According to r²SCAN+D3(BJ), neutral antisite Zn on the Rh sublattice in MgRh4Zn2Ge (P4/mmm) (supercell size: 32 atoms) has a density of states within about 0.4 eV of the Fermi level of 0.219 states/eV per atom.

At the PBEsol level, Ba substituting for Sr in SrIrRh2Ga4 (R-3m) (substitution level 1/4) shows a density of states within about 0.4 eV of the Fermi level of 0.401 states/eV per atom.

According to HSE06, P substituting for B in MgRh2PtB (P4/mmm) (1 in 8) has a density of states within about 0.4 eV of the Fermi level of 0.453 states/eV per atom.

According to HSE06, Mo substituting for Pd (site 2 of 2) in Pd2Al (Pnma) (doped with 6.25% molybdenum) has a density of states within about 0.4 eV of the Fermi level of 0.307 states/eV per atom.

According to r2SCAN, a neutral In vacancy defect in WPt9In2 (P4/mmm) (supercell size: 24 atoms) has a density of states within about 0.4 eV of the Fermi level of 0.626 states/eV per atom.

At the r2SCAN level, a neutral Cu vacancy defect in Y2AuCuSi2 (P-6m2) (supercell size: 24 atoms) shows a density of states within about 0.4 eV of the Fermi level of 0.372 states/eV per atom.

According to r2SCAN, a neutral Co vacancy defect in Co8NiB2Si4 (I-42m) (supercell size: 30 atoms) has a density of states within about 0.4 eV of the Fermi level of 0.757 states/eV per atom.

According to MS1, MgTiCu4 (P4/mmm) has a density of states within about 0.4 eV of the Fermi level of 0.463 states/eV per atom, a spin polarisation near the Fermi level of 15.50 % and a largest spin moment on one atom of 0.435 μB.

At the r2SCAN level, neutral antisite Ag on the Co sublattice in CoAgCu3 (I4mm) (supercell size: 25 atoms) (remark: doubtful: the cells may be in different spin or electronic states, so their differences needn't come from the stated change) shows a density of states within about 0.4 eV of the Fermi level of 0.398 states/eV per atom and a spin polarisation near the Fermi level of -34.58 %.

At the PBEsol level, Sr2Pt4GeSb3 (P-4m2) shows a density of states within about 0.4 eV of the Fermi level of 0.480 states/eV per atom.

At the optPBE-vdW level, Si substituting for C in rock salt tantalum carbide (substitution level 1/27) shows a density of states within about 0.4 eV of the Fermi level of 0.329 states/eV per atom.

At the r2SCAN level, a neutral Au vacancy defect (site 3 of 3) in AuSn3 (C2) (supercell size: 32 atoms) shows a density of states within about 0.4 eV of the Fermi level of 0.421 states/eV per atom.